{"formula": "NaNbO₂", "sg": "No. 194", "xc": "r2SCAN meta-GGA", "enthalpy of formation [eV/atom]": -2.52}
{"formula": "CGe₃O₈", "sg": "No. 5", "xc": "SevenNet-0 (machine-learned potential)", "enthalpy of formation [eV/atom]": -1.45}
{"formula": "CMo₃NTi", "sg": "No. 44", "xc": "SevenNet-0 (machine-learned potential)", "enthalpy of formation [eV/atom]": -0.59}
{"formula": "Nb2PbC", "sg": "P63/mmc", "xc": "WC", "remark": "doubtful: it includes the strain energy of another functional's geometry", "enthalpy of formation [eV/atom]": -0.37}
{"formula": "ordered Zn₀.₄Cd₀.₆S₀.₂Se₀.₈", "sg": "No. 44", "xc": "PET-MAD-S 1.6 (machine-learned potential)", "enthalpy of formation [eV/atom]": -0.81}
{"formula": "La₃Sb₂Te", "sg": "No. 164", "xc": "DFT-LDA", "enthalpy of formation [eV/atom]": -1.41}
{"formula": "FeKLa₂O₆", "sg": "No. 148", "xc": "HSE06 hybrid DFT", "enthalpy of formation [eV/atom]": -2.30}
{"formula": "GePd₃Sr₂", "sg": "No. 166", "xc": "rev-vdW-DF2", "enthalpy of formation [eV/atom]": -0.70}
{"formula": "FeHfInIr", "sg": "No. 216", "xc": "r2SCAN meta-GGA", "enthalpy of formation [eV/atom]": -0.36}
{"formula": "Cd₅HgS₄Te₂", "sg": "No. 156", "xc": "DFT (PBEsol)", "enthalpy of formation [eV/atom]": -0.44}
{"formula": "BiCu₂LaO₂Te₂", "sg": "No. 99", "xc": "r2SCAN meta-GGA", "enthalpy of formation [eV/atom]": -1.33}
{"formula": "In3N2P", "sg": "I-4m2", "xc": "r²SCAN+D3(BJ)", "enthalpy of formation [eV/atom]": -0.08}
{"formula": "ordered Sr₀.₅Ca₁.₅Ag₃In", "sg": "No. 160", "xc": "WC", "remark": "doubtful: it includes the strain energy of another functional's geometry", "enthalpy of formation [eV/atom]": -0.34}
{"formula": "α-CW₂", "sg": "No. 164", "xc": "LAK", "enthalpy of formation [eV/atom]": 0.12, "lab value": "formation enthalpy -26.4 kJ/mol (298 K)"}
{"formula": "CrCu₂S₄", "sg": "No. 111", "xc": "r2SCAN meta-GGA", "remark": "doubtful: it includes the strain energy of another functional's geometry", "enthalpy of formation [eV/atom]": -0.45}
{"formula": "AsCs₂NO₆", "sg": "No. 25", "xc": "r2SCAN meta-GGA", "enthalpy of formation [eV/atom]": -1.23}
{"formula": "Lu₂O₂Pt", "sg": "No. 139", "xc": "HSE06 hybrid DFT", "remark": "doubtful: it includes the strain energy of another functional's geometry", "enthalpy of formation [eV/atom]": -2.67}
{"formula": "Ca₂Pd₂Zn", "sg": "No. 71", "xc": "r²SCAN+rVV10", "remark": "doubtful: it includes the strain energy of another functional's geometry", "enthalpy of formation [eV/atom]": -0.68}
{"formula": "LaMo₂O₁₂Y₅", "sg": "No. 1", "xc": "DFT (PBEsol)", "enthalpy of formation [eV/atom]": -3.05}
{"formula": "CaO₆PbZr₂", "sg": "No. 44", "xc": "HSE06 hybrid DFT", "remark": "doubtful: two programs disagree under PBEsol", "enthalpy of formation [eV/atom]": -2.95}
{"formula": "HfZrMoIr", "sg": "F-43m", "xc": "r²SCAN+rVV10", "enthalpy of formation [eV/atom]": -0.60}
{"formula": "Cd₂InLa₃", "sg": "No. 123", "xc": "DFT (PBEsol)", "enthalpy of formation [eV/atom]": -0.37}
{"formula": "MgTa₂Zr", "sg": "No. 99", "xc": "PET-MAD-S 1.6 (machine-learned potential)", "enthalpy of formation [eV/atom]": 0.18}
{"formula": "AsGa₂In₂N₃", "sg": "No. 6", "xc": "HSE06 hybrid DFT", "enthalpy of formation [eV/atom]": 0.00}
{"formula": "Rh₂RuTa", "sg": "No. 123", "xc": "DFT-LDA", "enthalpy of formation [eV/atom]": -0.47}
{"formula": "HfIn₃MgZr", "sg": "No. 139", "xc": "r²SCAN+D3(BJ)-ATM", "enthalpy of formation [eV/atom]": -0.27}
{"formula": "As₂Ga₃In₂N₃", "sg": "No. 160", "xc": "rev-vdW-DF2", "enthalpy of formation [eV/atom]": -0.01}
{"formula": "Fe₃V", "sg": "No. 221", "xc": "DFT-LDA", "enthalpy of formation [eV/atom]": -0.19}
{"formula": "GeK₂MgSe₄", "sg": "No. 121", "xc": "vdW-DF2", "enthalpy of formation [eV/atom]": -1.10}
{"formula": "V3B2", "sg": "P4/mbm", "xc": "HSE06 hybrid DFT", "enthalpy of formation [eV/atom]": -0.89, "lab value": "formation enthalpy -0.62965 eV/atom (298 K)"}
{"formula": "Cd₃Hg₄Mg₄Zn", "sg": "No. 215", "xc": "PET-OMAD-S (machine-learned potential)", "enthalpy of formation [eV/atom]": -0.03}
{"formula": "Al₄CdO₇", "sg": "No. 15", "xc": "r2SCAN meta-GGA", "enthalpy of formation [eV/atom]": -2.95}